## AuNbF10 [P-1]
r2SCAN+rVV10 shifted to the HSE06 gap results
refractive index at 589 nm for light polarized at 9° to a: 1.72
index of refraction at 18° to the b-axis for a wavelength of 589 nm: 1.74
589 nm refractive index for polarization 26° off the c-axis: 1.75